tungsten pentafluoride in C2/c / r²SCAN+rVV10 / theoretical band gap 0.00 eV
Co₃Mn₄Pt in Im3̄m / DFT-PBEsol / formation energy 0.00 eV/atom
ordered Ta₀.₇₅Nb₀.₂₅Pd in I4/mmm / DFT-PBEsol / formation energy -0.33 eV/atom
ordered Ge₀.₆₂₅Si₀.₃₇₅ in R3m / hybrid DFT (HSE06) / volume 21.8 Å³/atom
AlCWZr in P3̄m1 / r²SCAN+D3(BJ)-ATM / volume 15.0 Å³/atom
B₃P₂Sb in Imm2 / DFT-PBEsol / volume 13.4 Å³/atom
BaCo₂Cu in Cm / DFT (r2SCAN) / volume 20.4 Å³/atom
Pb₃Se₂SnTe₂ in R3m / B3LYP / theoretical smallest direct gap 1.092 eV
Ca2Ta2O7 in Fd-3m, -4.5% uniaxial strain along [111], other dimensions held / hybrid DFT (HSE06) / theoretical band gap 3.72 eV
antifluorite magnesium silicide, +3% (110) biaxial strain, out-of-plane dimension fixed / hybrid DFT (HSE06) / mean distance to the nearest neighbour 2.774 Å / shortest distance from Si to its first shell of neighbours 2.774 Å / longest distance from Si to its first shell of neighbours 2.824 Å
ScTa₅ in P6̄2m / PET-MAD-S 1.6 (machine-learned potential) / volume 19.1 Å³/atom
AgAu₂In₂Sn in P4̄m2, -2.25% equibiaxial strain in (001) / DFT-PBEsol / density of states within about 0.2 eV of the Fermi level 0.336 states/eV per atom / mean in-plane stress, positive in tension -0.982 GPa